With r²SCAN + transition-state theory with r²SCAN vibrations, we obtain for Al3Zr in Pm-3m (stoichiometric crystal) (remark: this method missed its lab check on diffusion in compounds; a lower path may exist) a Arrhenius activation energy at 300 °C of the net-transport (not tracer) diffusivity of whole formula units of 2.76 eV, a log10 of the net-transport (not tracer) diffusivity of whole formula units in cm²/s at 100 °C of -37.7, a log10 of the net-transport (not tracer) diffusivity of whole formula units in cm²/s at 300 °C of -24.7, a log10 of the net-transport (not tracer) diffusivity of whole formula units in cm²/s at 400 °C of -21.1, a prefactor of the net-transport (not tracer) diffusivity of whole formula units of 0.4 cm²/s and an activation volume of the net-transport (not tracer) diffusivity of whole formula units of 1.31 atomic volumes.
With PBEsol + transition-state theory with r²SCAN vibrations, we obtain for CoSi in P213 (0.2 at.% excess Co) (remark: the same calculation in r2SCAN missed its lab check on diffusion in compounds; a lower path may exist) a Arrhenius activation energy at 300 °C of the net-transport (not tracer) diffusivity of whole formula units of 2.23 eV, a log10 of the net-transport (not tracer) diffusivity of whole formula units in cm²/s at 100 °C of -35.3, a log10 of the net-transport (not tracer) diffusivity of whole formula units in cm²/s at 300 °C of -24.8 and a log10 of the net-transport (not tracer) diffusivity of whole formula units in cm²/s at 400 °C of -21.9.
Calculations on TiSi2 in Cmcm (0.2 at.% excess Si) with r²SCAN + transition-state theory with r²SCAN vibrations (remark: this method missed its lab check on diffusion in compounds; leaves out a mechanism that could be faster; a lower path may exist) yield a Arrhenius activation energy at 300 °C of the net-transport (not tracer) diffusivity of whole formula units (along c) of 3.77 eV, a log10 of the net-transport (not tracer) diffusivity of whole formula units in cm²/s at 100 °C (along c) of -50.9, a log10 of the net-transport (not tracer) diffusivity of whole formula units in cm²/s at 300 °C (along c) of -33.2, a log10 of the net-transport (not tracer) diffusivity of whole formula units in cm²/s at 400 °C (along c) of -28.2, a prefactor of the net-transport (not tracer) diffusivity of whole formula units (along c) of 1 cm²/s and an activation volume of the net-transport (not tracer) diffusivity of whole formula units (along c) of 1.22 atomic volumes.
With r²SCAN + transition-state theory with r²SCAN vibrations, we obtain for Al3Ti in I4/mmm (0.2 at.% excess Ti, D022 structure) (remark: this method missed its lab check on diffusion in compounds; uses lower magnetic states in which it wasn't relaxed; a lower path may exist) a Arrhenius activation energy at 300 °C of the net-transport (not tracer) diffusivity of whole formula units (along c) of 3.67 eV, a log10 of the net-transport (not tracer) diffusivity of whole formula units in cm²/s at 100 °C (along c) of -51.3, a log10 of the net-transport (not tracer) diffusivity of whole formula units in cm²/s at 300 °C (along c) of -34.0, a log10 of the net-transport (not tracer) diffusivity of whole formula units in cm²/s at 400 °C (along c) of -29.2, a prefactor of the net-transport (not tracer) diffusivity of whole formula units (along c) of 0.02 cm²/s and an activation volume of the net-transport (not tracer) diffusivity of whole formula units (along c) of 1.07 atomic volumes.
Calculations on PtAl2 in Fm-3m (0.2 at.% excess Al) with PBEsol + transition-state theory with r²SCAN vibrations (remark: the same calculation in r2SCAN missed its lab check on diffusion in compounds; a lower path may exist) yield a Arrhenius activation energy at 300 °C of the net-transport (not tracer) diffusivity of whole formula units of 3.59 eV, a log10 of the net-transport (not tracer) diffusivity of whole formula units in cm²/s at 100 °C of -46.4, a log10 of the net-transport (not tracer) diffusivity of whole formula units in cm²/s at 300 °C of -29.5 and a log10 of the net-transport (not tracer) diffusivity of whole formula units in cm²/s at 400 °C of -24.8.
Calculations on NbSi2 in P6_222 (0.2 at.% excess Si) with RPBE + transition-state theory with r²SCAN vibrations (remark: the same calculation in r2SCAN missed its lab check on diffusion in compounds; a lower path may exist) yield a Arrhenius activation energy at 300 °C of the net-transport (not tracer) diffusivity of whole formula units (along c) of 3.73 eV, a log10 of the net-transport (not tracer) diffusivity of whole formula units in cm²/s at 100 °C (along c) of -53.8, a log10 of the net-transport (not tracer) diffusivity of whole formula units in cm²/s at 300 °C (along c) of -36.0 and a log10 of the net-transport (not tracer) diffusivity of whole formula units in cm²/s at 400 °C (along c) of -31.2.
With RPBE + transition-state theory with r²SCAN vibrations, we obtain for Os2Al3 in I4/mmm (0.2 at.% excess Os) (remark: the same calculation in r2SCAN missed its lab check on diffusion in compounds; uses lower magnetic states in which it wasn't relaxed; a lower path may exist) a Arrhenius activation energy at 300 °C of the net-transport (not tracer) diffusivity of whole formula units (in the basal plane) of 2.47 eV, a log10 of the net-transport (not tracer) diffusivity of whole formula units in cm²/s at 100 °C (in the basal plane) of -36.9, a log10 of the net-transport (not tracer) diffusivity of whole formula units in cm²/s at 300 °C (in the basal plane) of -25.2 and a log10 of the net-transport (not tracer) diffusivity of whole formula units in cm²/s at 400 °C (in the basal plane) of -22.0.
With RPBE + transition-state theory with r²SCAN vibrations, we obtain for RhSi in Pnma (0.2 at.% excess Si) (remark: the same calculation in r2SCAN missed its lab check on diffusion in compounds; a lower path may exist) a Arrhenius activation energy at 300 °C of the net-transport (not tracer) diffusivity of whole formula units (along a) of 2.94 eV, a log10 of the net-transport (not tracer) diffusivity of whole formula units in cm²/s at 100 °C (along a) of -41.5, a log10 of the net-transport (not tracer) diffusivity of whole formula units in cm²/s at 300 °C (along a) of -28.1 and a log10 of the net-transport (not tracer) diffusivity of whole formula units in cm²/s at 400 °C (along a) of -24.2.
Calculations on HfAl in Cmcm (stoichiometric crystal) with RPBE + transition-state theory with r²SCAN vibrations (remark: the same calculation in r2SCAN missed its lab check on diffusion in compounds; a lower path may exist) yield a Arrhenius activation energy at 300 °C of the net-transport (not tracer) diffusivity of whole formula units (along c) of 3.82 eV, a log10 of the net-transport (not tracer) diffusivity of whole formula units in cm²/s at 100 °C (along c) of -52.4, a log10 of the net-transport (not tracer) diffusivity of whole formula units in cm²/s at 300 °C (along c) of -34.4 and a log10 of the net-transport (not tracer) diffusivity of whole formula units in cm²/s at 400 °C (along c) of -29.4.
Calculations on Ru2Si in Pnma (stoichiometric crystal) with PBEsol + transition-state theory with r²SCAN vibrations (remark: the same calculation in r2SCAN missed its lab check on diffusion in compounds; a lower path may exist) yield a Arrhenius activation energy at 300 °C of the net-transport (not tracer) diffusivity of whole formula units (along a) of 4.10 eV, a log10 of the net-transport (not tracer) diffusivity of whole formula units in cm²/s at 100 °C (along a) of -54.4, a log10 of the net-transport (not tracer) diffusivity of whole formula units in cm²/s at 300 °C (along a) of -35.0 and a log10 of the net-transport (not tracer) diffusivity of whole formula units in cm²/s at 400 °C (along a) of -29.7.
Calculations on HfSi2 in Cmcm (0.2 at.% excess Hf) with PBEsol + transition-state theory with r²SCAN vibrations (remark: the same calculation in r2SCAN missed its lab check on diffusion in compounds; a lower path may exist) yield a Arrhenius activation energy at 300 °C of the net-transport (not tracer) diffusivity of whole formula units (along a) of 2.15 eV, a log10 of the net-transport (not tracer) diffusivity of whole formula units in cm²/s at 100 °C (along a) of -35.1, a log10 of the net-transport (not tracer) diffusivity of whole formula units in cm²/s at 300 °C (along a) of -25.0 and a log10 of the net-transport (not tracer) diffusivity of whole formula units in cm²/s at 400 °C (along a) of -22.2.
With r²SCAN + transition-state theory with r²SCAN vibrations, we obtain for Zr2Si in I4/mcm (0.2 at.% excess Si) (remark: this method missed its lab check on diffusion in compounds; a lower path may exist) a Arrhenius activation energy at 300 °C of the net-transport (not tracer) diffusivity of whole formula units (along c) of 3.95 eV, a log10 of the net-transport (not tracer) diffusivity of whole formula units in cm²/s at 100 °C (along c) of -57.2, a log10 of the net-transport (not tracer) diffusivity of whole formula units in cm²/s at 300 °C (along c) of -38.6, a log10 of the net-transport (not tracer) diffusivity of whole formula units in cm²/s at 400 °C (along c) of -33.4, a prefactor of the net-transport (not tracer) diffusivity of whole formula units (along c) of 0.0002 cm²/s and an activation volume of the net-transport (not tracer) diffusivity of whole formula units (along c) of 0.98 atomic volumes.
Calculations on Ta2Si in I4/mcm (0.2 at.% excess Ta) with PBEsol + transition-state theory with r²SCAN vibrations (remark: the same calculation in r2SCAN missed its lab check on diffusion in compounds; a lower path may exist) yield a Arrhenius activation energy at 300 °C of the net-transport (not tracer) diffusivity of whole formula units (in the basal plane) of 6.27 eV, a log10 of the net-transport (not tracer) diffusivity of whole formula units in cm²/s at 100 °C (in the basal plane) of -85.2, a log10 of the net-transport (not tracer) diffusivity of whole formula units in cm²/s at 300 °C (in the basal plane) of -55.7 and a log10 of the net-transport (not tracer) diffusivity of whole formula units in cm²/s at 400 °C (in the basal plane) of -47.5.
Calculations on CaSi2 in R-3m (stoichiometric crystal) with PBEsol + transition-state theory with r²SCAN vibrations (remark: the same calculation in r2SCAN missed its lab check on diffusion in compounds; a lower path may exist) yield a Arrhenius activation energy at 300 °C of the net-transport (not tracer) diffusivity of whole formula units (along c) of 5.38 eV, a log10 of the net-transport (not tracer) diffusivity of whole formula units in cm²/s at 100 °C (along c) of -69.4, a log10 of the net-transport (not tracer) diffusivity of whole formula units in cm²/s at 300 °C (along c) of -44.0 and a log10 of the net-transport (not tracer) diffusivity of whole formula units in cm²/s at 400 °C (along c) of -37.0.
Calculations on Zr4Al3 in P6/mmm (0.2 at.% excess Zr) with PBEsol + transition-state theory with r²SCAN vibrations (remark: the same calculation in r2SCAN missed its lab check on diffusion in compounds; leaves out a mechanism that could be faster; a lower path may exist) yield a Arrhenius activation energy at 300 °C of the net-transport (not tracer) diffusivity of whole formula units (along c) of 5.88 eV, a log10 of the net-transport (not tracer) diffusivity of whole formula units in cm²/s at 100 °C (along c) of -75.0, a log10 of the net-transport (not tracer) diffusivity of whole formula units in cm²/s at 300 °C (along c) of -47.3 and a log10 of the net-transport (not tracer) diffusivity of whole formula units in cm²/s at 400 °C (along c) of -39.6.
With r²SCAN + transition-state theory with r²SCAN vibrations, we obtain for Pt2Al3 in P-3m1 (0.2 at.% excess Pt) (remark: this method missed its lab check on diffusion in compounds; a lower path may exist) a Arrhenius activation energy at 300 °C of the net-transport (not tracer) diffusivity of whole formula units (along c) of 2.08 eV, a log10 of the net-transport (not tracer) diffusivity of whole formula units in cm²/s at 100 °C (along c) of -35.0, a log10 of the net-transport (not tracer) diffusivity of whole formula units in cm²/s at 300 °C (along c) of -25.1, a log10 of the net-transport (not tracer) diffusivity of whole formula units in cm²/s at 400 °C (along c) of -22.4, a prefactor of the net-transport (not tracer) diffusivity of whole formula units (along c) of 1e-07 cm²/s and an activation volume of the net-transport (not tracer) diffusivity of whole formula units (along c) of 2.41 atomic volumes.